{"formula": "imidazole adsorbed on amorphous SiO2 with 4.1 F per nm²", "case": "coverage 0.69 per nm², intact", "xc": "rev-vdW-DF2//r2SCAN+rVV10", "remark": "not checked against measurements; distant slab atoms move, so it may depend on the cell's size; one small patch, and a learned potential made the glass; the surface is metastable, as it has a lower form", "adsorption energy, defined as E(adsorbate/surface) − E(surface) − E(free adsorbate) [eV]": -0.99}
{"formula": "an extra Zn atom in hydrogenated amorphous silicon carbonitride (SiCN:H) with 39% H", "case": "charge +1, mean over cells' lowest sites", "xc": "r2SCAN", "remark": "this method missed its lab check; the glass is a bond-switching model", "nearest-neighbor distance of Zn [Å]": 2.10}